{"formula": "amorphous InGaZnO4 of low density (5.53 g/cm³)", "case": "Zn atom (neighbours O at 1.90, 1.94 and 2.23 Å; H at 1.60 Å; nearest metal Zn at 2.84 Å; 1.6 Å from the defect) at interstitial H (charge -1; as H on metal; nearest metals Zn at 1.6 Å, Zn at 2.0 Å, Zn at 2.6 Å, Ga at 3.1 Å and Ga at 3.2 Å)", "xc": "DFT-r2SCAN", "remark": "not checked against measurements; a learned potential made the glass; usually not the lowest form at this charge; without the cell's charged background, about 0.2 eV higher per unit of positive charge; with the core hole its sign may differ", "initial-state Zn 1s core-level binding energy shift relative to the Zn average in the defect-free film [eV]": 0.01, "Zn 1s binding energy shift in the initial-state approximation, relative to the same atom without the defect [eV]": -1.04}
{"formula": "a-InGaZnO (In:Ga:Zn = 5:1:6)", "case": "Zn atom (bonded to 4 O; to 5 O without the defect; 3.67 Å from the defect) at an O vacancy (charge 0; the missing O was bonded to 1 In, 1 Ga and 2 Zn; nearest metals Ga at 1.5 Å, In at 2.0 Å, Zn at 2.1 Å, Zn at 2.8 Å and Zn at 2.9 Å)", "xc": "DFT-r2SCAN", "remark": "not checked against measurements; a learned potential made the glass; with the core hole its sign may differ", "initial-state Zn 1s core-level binding energy shift relative to the Zn average in the defect-free film [eV]": 0.02, "Zn 1s binding energy shift in the initial-state approximation, relative to the same atom without the defect [eV]": 0.07}
{"formula": "amorphous indium-zinc oxide (1:5 In:Zn)", "case": "Zn atom (bonded to 4 O; 2.61 Å from the defect) at interstitial H (charge -1; as H on metal; nearest metals Zn at 1.7 Å, Zn at 1.9 Å, Zn at 2.3 Å, Zn at 2.6 Å and Zn at 3.1 Å)", "xc": "DFT-r2SCAN", "remark": "not checked against measurements; a learned potential made the glass; usually not the lowest form at this charge; without the cell's charged background, about 0.2 eV higher per unit of positive charge; with the core hole its sign may differ", "initial-state Zn 1s core-level binding energy shift relative to the Zn average in the defect-free film [eV]": 0.37, "Zn 1s binding energy shift in the initial-state approximation, relative to the same atom without the defect [eV]": 0.08}
{"formula": "a-InGaZnO (In:Ga:Zn = 4:2:3)", "case": "Zn atom (bonded to 4 O; 2.65 Å from the defect) at interstitial H (charge -1; as a hydroxyl; nearest metals Zn at 2.7 Å, Ga at 2.7 Å, Zn at 2.7 Å, In at 2.8 Å and In at 3.0 Å)", "xc": "DFT-r2SCAN", "remark": "not checked against measurements; a learned potential made the glass; metals trap two of the electrons, and in HSE06 such forms are almost never as stable as charge +1; includes a lasting rearrangement of the glass; without the cell's charged background, about 0.2 eV higher per unit of positive charge; with the core hole its sign may differ", "initial-state Zn 1s core-level binding energy shift relative to the Zn average in the defect-free film [eV]": 0.30, "Zn 1s binding energy shift in the initial-state approximation, relative to the same atom without the defect [eV]": 0.21}
{"formula": "amorphous gallium-zinc oxide (1:1 Ga:Zn)", "case": "Zn atom (bonded to 4 O; 2.24 Å from the defect) at an O vacancy (charge +2; the missing O was bonded to 1 Ga and 3 Zn; nearest metals Ga at 2.1 Å, Zn at 2.2 Å, Zn at 2.2 Å, Zn at 2.2 Å and Ga at 3.0 Å)", "xc": "DFT-r2SCAN", "remark": "not checked against measurements; a learned potential made the glass; includes a lasting rearrangement of the glass; without the cell's charged background, about 0.2 eV higher per unit of positive charge; with the core hole its sign may differ", "initial-state Zn 1s core-level binding energy shift relative to the Zn average in the defect-free film [eV]": 0.15, "Zn 1s binding energy shift in the initial-state approximation, relative to the same atom without the defect [eV]": 0.03}
{"formula": "a-InGaZnO (In:Ga:Zn = 1:3:2)", "case": "Zn atom (bonded to 4 O; 3.67 Å from the defect) at an O vacancy holding one H (charge -1; as H on metal; the missing O was bonded to 1 In and 2 Ga; nearest metals Ga at 1.5 Å, Ga at 1.7 Å, In at 2.7 Å, Zn at 3.1 Å and In at 3.5 Å)", "xc": "DFT-r2SCAN", "remark": "not checked against measurements; a learned potential made the glass; metals trap two of the electrons, and in HSE06 such forms are almost never as stable as charge +1; without the cell's charged background, about 0.2 eV higher per unit of positive charge; with the core hole its sign may differ", "initial-state Zn 1s core-level binding energy shift relative to the Zn average in the defect-free film [eV]": 0.00, "Zn 1s binding energy shift in the initial-state approximation, relative to the same atom without the defect [eV]": 0.06}
{"formula": "amorphous gallium-zinc oxide (2:1 Ga:Zn)", "case": "Zn atom (bonded to 4 O; 3.45 Å from the defect) at an O vacancy holding one H (charge -1; as H on metal; the missing O was bonded to 3 Ga; nearest metals Ga at 1.4 Å, Ga at 1.6 Å, Ga at 2.2 Å, Ga at 3.4 Å and Zn at 3.4 Å)", "xc": "DFT-r2SCAN", "remark": "not checked against measurements; a learned potential made the glass; metals trap two of the electrons, and in HSE06 such forms are almost never as stable as charge +1; without the cell's charged background, about 0.2 eV higher per unit of positive charge; with the core hole its sign may differ", "initial-state Zn 1s core-level binding energy shift relative to the Zn average in the defect-free film [eV]": -0.28, "Zn 1s binding energy shift in the initial-state approximation, relative to the same atom without the defect [eV]": -0.36}
{"formula": "a-InGaZnO (In:Ga:Zn = 1:1:4)", "case": "Zn atom (bonded to 4 O; 2.04 Å from the defect) at an O vacancy (charge +2; the missing O was bonded to 4 Zn; nearest metals Zn at 2.0 Å, Zn at 2.1 Å, Zn at 2.2 Å, Zn at 2.8 Å and Zn at 3.3 Å)", "xc": "DFT-r2SCAN", "remark": "not checked against measurements; a learned potential made the glass; without the cell's charged background, about 0.2 eV higher per unit of positive charge; with the core hole its sign may differ", "initial-state Zn 1s core-level binding energy shift relative to the Zn average in the defect-free film [eV]": -0.09, "Zn 1s binding energy shift in the initial-state approximation, relative to the same atom without the defect [eV]": 0.12}
{"formula": "amorphous gallium-zinc oxide (1:2 Ga:Zn)", "case": "Zn atom (bonded to 4 O; 2.62 Å from the defect) at interstitial H (charge -1; as H on metal; nearest metals Zn at 1.7 Å, Zn at 1.7 Å, Zn at 2.6 Å, Ga at 2.6 Å and Zn at 3.4 Å)", "xc": "DFT-r2SCAN", "remark": "not checked against measurements; a learned potential made the glass; usually not the lowest form at this charge; without the cell's charged background, about 0.2 eV higher per unit of positive charge; with the core hole its sign may differ", "initial-state Zn 1s core-level binding energy shift relative to the Zn average in the defect-free film [eV]": 0.19, "Zn 1s binding energy shift in the initial-state approximation, relative to the same atom without the defect [eV]": 0.13}
{"formula": "amorphous indium-zinc oxide (1:2 In:Zn)", "case": "Zn atom (bonded to 4 O; 3.64 Å from the defect) at interstitial H (charge +1; as a hydroxyl; nearest metals Zn at 2.4 Å, Zn at 2.6 Å, Zn at 2.6 Å, Zn at 2.6 Å and Zn at 2.7 Å)", "xc": "DFT-r2SCAN", "remark": "not checked against measurements; a learned potential made the glass; the structure isn't a minimum in HSE06; without the cell's charged background, about 0.2 eV higher per unit of positive charge; with the core hole its sign may differ", "initial-state Zn 1s core-level binding energy shift relative to the Zn average in the defect-free film [eV]": -0.29, "Zn 1s binding energy shift in the initial-state approximation, relative to the same atom without the defect [eV]": -0.12}
{"formula": "a-InGaZnO (In:Ga:Zn = 2:1:2)", "case": "Zn atom (bonded to 4 O; 3.16 Å from the defect) at an O vacancy (charge +2; the missing O was bonded to 2 In and 2 Zn; nearest metals In at 2.4 Å, Zn at 2.7 Å, In at 2.8 Å, Zn at 3.2 Å and In at 3.6 Å)", "xc": "DFT-r2SCAN", "remark": "not checked against measurements; a learned potential made the glass; includes a lasting rearrangement of the glass; without the cell's charged background, about 0.2 eV higher per unit of positive charge; with the core hole its sign may differ", "initial-state Zn 1s core-level binding energy shift relative to the Zn average in the defect-free film [eV]": -0.21, "Zn 1s binding energy shift in the initial-state approximation, relative to the same atom without the defect [eV]": -0.07}
{"formula": "amorphous indium-zinc oxide (1:3 In:Zn)", "case": "Zn atom (with a share of the trapped electrons; neighbours O at 2.01, 2.01 and 2.12 Å; nearest metal Zn at 2.44 Å; 4.29 Å from the defect) at interstitial H (charge -1; as a hydroxyl; nearest metals Zn at 2.2 Å, Zn at 2.4 Å, Zn at 2.4 Å, In at 2.6 Å and Zn at 2.7 Å)", "xc": "DFT-r2SCAN", "remark": "not checked against measurements; a learned potential made the glass; it may ionize in a larger cell; metals trap two of the electrons, and in HSE06 such forms are almost never as stable as charge +1; includes a lasting rearrangement of the glass; without the cell's charged background, about 0.2 eV higher per unit of positive charge; with the core hole its sign may differ", "initial-state Zn 1s core-level binding energy shift relative to the Zn average in the defect-free film [eV]": 0.72, "Zn 1s binding energy shift in the initial-state approximation, relative to the same atom without the defect [eV]": 0.88}
{"formula": "a-InGaZnO (In:Ga:Zn = 3:1:2)", "case": "Zn atom (bonded to 4 O; 2.90 Å from the defect) at interstitial H (charge -1; as H on metal; nearest metals In at 1.7 Å, Ga at 1.9 Å, Zn at 2.9 Å, Ga at 3.0 Å and Ga at 3.2 Å)", "xc": "DFT-r2SCAN", "remark": "not checked against measurements; a learned potential made the glass; usually not the lowest form at this charge; without the cell's charged background, about 0.2 eV higher per unit of positive charge; with the core hole its sign may differ", "initial-state Zn 1s core-level binding energy shift relative to the Zn average in the defect-free film [eV]": -0.16, "Zn 1s binding energy shift in the initial-state approximation, relative to the same atom without the defect [eV]": -0.18}
{"formula": "a-InGaZnO (In:Ga:Zn = 1:3:6)", "case": "Zn atom (bonded to 4 O; to 5 O without the defect; 3.19 Å from the defect) at interstitial H (charge -1; as H on metal; nearest metals Ga at 1.6 Å, Zn at 2.0 Å, Zn at 2.1 Å, Zn at 3.2 Å and Zn at 3.3 Å)", "xc": "DFT-r2SCAN", "remark": "not checked against measurements; a learned potential made the glass; usually not the lowest form at this charge; without the cell's charged background, about 0.2 eV higher per unit of positive charge; with the core hole its sign may differ", "initial-state Zn 1s core-level binding energy shift relative to the Zn average in the defect-free film [eV]": -0.30, "Zn 1s binding energy shift in the initial-state approximation, relative to the same atom without the defect [eV]": -0.48}
{"formula": "amorphous In-Zn oxide (In:Zn = 1:1)", "case": "Zn atom (bonded to 4 O; 3.40 Å from the defect) at an O vacancy (charge 0; the missing O was bonded to 3 In and 1 Zn; nearest metals In at 2.0 Å, In at 2.4 Å, Zn at 2.6 Å, In at 2.8 Å and Zn at 3.4 Å)", "xc": "DFT-r2SCAN", "remark": "not checked against measurements; a learned potential made the glass; with the core hole its sign may differ", "initial-state Zn 1s core-level binding energy shift relative to the Zn average in the defect-free film [eV]": 0.12, "Zn 1s binding energy shift in the initial-state approximation, relative to the same atom without the defect [eV]": -0.42}
{"formula": "amorphous In-Ga-Zn oxide (In:Ga:Zn = 5:1:3)", "case": "Zn atom (bonded to 4 O; to 5 O without the defect; 2.29 Å from the defect) at an O vacancy (charge +2; the missing O was bonded to 1 In, 1 Ga and 2 Zn; nearest metals Zn at 2.0 Å, Zn at 2.3 Å, In at 2.6 Å, Ga at 2.9 Å and Ga at 3.2 Å)", "xc": "DFT-r2SCAN", "remark": "not checked against measurements; a learned potential made the glass; includes a lasting rearrangement of the glass; without the cell's charged background, about 0.2 eV higher per unit of positive charge; with the core hole its sign may differ", "initial-state Zn 1s core-level binding energy shift relative to the Zn average in the defect-free film [eV]": -0.16, "Zn 1s binding energy shift in the initial-state approximation, relative to the same atom without the defect [eV]": 0.40}